| Compound | Space group | Case | Theory | Remark | Result |
|---|---|---|---|---|---|
| Cu2 cluster adsorbed on Si(111) with 1 ML H (H to top Si atom ratio of 1:1) | - | lowest heaped or upright form | r2SCAN+rVV10 | - | d_min(Cu-Cu) in the cluster 2.24 angstrom; shortest interatomic distance to Si in the surface 2.34 angstrom; cluster net spin magnetic moment from Hirshfeld analysis 0.0 Bohr magnetons; cluster–support adhesion energy, E_adh (gas-phase cluster fixed in the adsorbed geometry as reference, positive for binding) 1.68 eV |
| GaN | P63mc | P on N's site at the threading mixed (a+c) dislocation, Burgers vector 1/3⟨11-23⟩, line along [0001], glide plane (1-100), lowest core structure found, one defect per 10.4 Å of line | HSE06 on r2SCAN geometries | the same calculation in r2SCAN missed its lab check in Si; the core shifts or is rebuilt, so it depends on the defects' spacing; may not be converged with the cell's size | Eb to the dislocation (q = 0, Eb > 0 attractive) 3.17 eV |